rhombohedral InAlPAs (space group R3m), neutral antisite phosphorus on the indium sublattice, 28 atoms per supercell, pure elements as reference / PET-OMAD-S (machine-learned potential) / E_form: 1.4 eV
LaYPt4Si4 (space group Cmmm), neutral Si-on-Pt antisite (site 1 of 2), 30-atom cell, from the pure elements / PBE (remark: doubtful: it includes the strain energy of another functional's geometry) / E_form: 1.2 eV
half-Heusler TiPtGe, neutral missing titanium atom, 24 atoms per supercell, pure elements as reference / r²SCAN (remark: doubtful: it includes the strain energy of another functional's geometry) / E_form: 4.5 eV
PdNiSi (space group P31m), neutral Ni-on-Pd antisite, 27-atom cell, from the pure elements / r²SCAN (remark: doubtful: it includes the strain energy of another functional's geometry) / E_form: 0.2 eV
hexagonal molybdenum mononitride (space group P63/mmc), neutral missing molybdenum atom (site 1 of 2), 32-site supercell, μ_N at the N-rich limit / PBE / E_form: 0.2 eV
trigonal W3MoSSe7 (space group P3m1), neutral antisite sulfur on the selenium sublattice (site 7 of 7), 36 atoms per supercell, pure elements as reference / PBE+D3(BJ) / E_form: -0.5 eV
KMgScN2 (space group P-4m2), neutral Mg vacancy, 40-atom cell, from the pure elements / PBE (remark: doubtful: it includes the strain energy of another functional's geometry) / E_form: 4.1 eV
cubic Pd2SbHg (space group Fm-3m), neutral missing antimony atom, 32 atoms per supercell, pure elements as reference / PET-OMAD-S (machine-learned potential) / E_form: 1.1 eV
tetragonal ZrTi2N3 (space group I4/mmm), neutral missing titanium atom, 30 atoms per supercell, pure elements as reference / r2SCAN+SOC (remark: doubtful: it includes the strain energy of another functional's geometry) / E_form: 2.4 eV
cubic Ti6AlTlN2 (space group Fm-3m), neutral missing thallium atom, 40 atoms per supercell, pure elements as reference / PET-OMat-S (machine-learned potential) / E_form: 1.8 eV
trigonal WMoAl10 (space group P312), neutral missing aluminum atom (site 5 of 5), 36 atoms per supercell, pure elements as reference / LDA (remark: doubtful: it includes the strain energy of another functional's geometry) / E_form: 2.2 eV
La2Al2I (space group P63/mmc), neutral I interstitial, 40-atom cell, from the pure elements / PBEsol (remark: doubtful) / E_form: 0.3 eV
cubic Li8SeS3 (space group Pm-3m), neutral antisite lithium on the selenium sublattice, 48 atoms per supercell, pure elements as reference / PBE / E_form: 6.5 eV
monoclinic In5NAs4 (space group Cm), neutral indium interstitial, 30 atoms per supercell, pure elements as reference / PET-OMat-S (machine-learned potential) / E_form: -0.5 eV
zinc silicate phase II, neutral antisite zinc on the silicon sublattice, 28 atoms per supercell, pure elements as reference / PBE+D3 (remark: doubtful: it includes the strain energy of another functional's geometry) / E_form: 8.2 eV
NbS2 (space group P63/mmc), neutral S interstitial, 24-atom cell, S-rich / r²SCAN (remark: doubtful: it includes the strain energy of another functional's geometry) / E_form: 2.2 eV
orthorhombic disilicon dinitride oxide (space group Cmc21), neutral missing silicon atom, 30 atoms per supercell, pure elements as reference / r²SCAN (remark: doubtful: it includes the strain energy of another functional's geometry) / E_form: 13.1 eV
trigonal Al6P5N (space group P31m), neutral missing aluminum atom (site 1 of 3), 36 atoms per supercell, pure elements as reference / r²SCAN / E_form: 5.5 eV
hexagonal Ga2TeSe (space group P-6m2), neutral antisite selenium on the tellurium sublattice, 32 atoms per supercell, pure elements as reference / PET-OMat-S (machine-learned potential) (remark: doubtful: it includes the strain energy of another functional's geometry) / E_form: -0.6 eV
zinc blende aluminum phosphide, neutral aluminum interstitial, 54-site supercell, μ_Al at the Al-rich limit / PET-OMat-S (machine-learned potential) / E_form: 2.8 eV
orthorhombic TiSi3O8 (space group Cmmm), neutral missing oxygen atom (site 3 of 3), 24 atoms per supercell, pure elements as reference / SevenNet-l3i5 (machine-learned potential) / E_form: 5.3 eV
CuGaSTe (space group R3m), neutral S interstitial, 28-atom cell, from the pure elements / PBEsol / E_form: 1.3 eV
trigonal TaSi3C4 (space group P3m1), neutral missing tantalum atom, 32 atoms per supercell, pure elements as reference / AM05 (remark: doubtful: it includes the strain energy of another functional's geometry) / E_form: 3.9 eV
defect chalcopyrite mercury gallium selenide (space group I-4), neutral antisite mercury on the gallium sublattice (site 1 of 2), 35 atoms per supercell, pure elements as reference / PBEsol / E_form: 2.0 eV
cubic AgSe (space group F-43m), neutral missing selenium atom, 32-site supercell, μ_Ag at the Ag-rich limit / PET-OMat-S (machine-learned potential) / E_form: 0.0 eV
trigonal Ga2AlSb3 (space group P3m1), neutral antisite aluminum on the antimony sublattice (next to 3 Al and 1 Ga), 24 atoms per supercell, pure elements as reference / MACE-MPA-0+D3(BJ) (machine-learned potential) / E_form: 1.6 eV
In2AlN3 (space group P3m1), neutral In vacancy (site 1 of 2), 24-atom cell, from the pure elements / PBE (remark: doubtful: it includes the strain energy of another functional's geometry) / E_form: 6.0 eV
cubic germanium nitride (space group I-43d), neutral missing nitrogen atom, 28-site supercell, μ_Ge at the Ge-rich limit / rev-vdW-DF2 (remark: doubtful: it includes the strain energy of another functional's geometry) / E_form: 2.2 eV
Heusler LiAg2In (space group Fm-3m), neutral missing lithium atom, 32 atoms per supercell, pure elements as reference / PBEsol / E_form: 1.6 eV
monoclinic Tl3AsSe2S (space group Cm), neutral missing selenium atom, 28 atoms per supercell, pure elements as reference / PBE / E_form: 1.4 eV
hexagonal BaZnBO3F (space group P-6), neutral missing boron atom, 28 atoms per supercell, pure elements as reference / PBE / E_form: 9.2 eV
monoclinic SnSi3 (space group C2), neutral missing tin atom, 32-site supercell, μ_Si at the Si-rich limit / PBE / E_form: 2.3 eV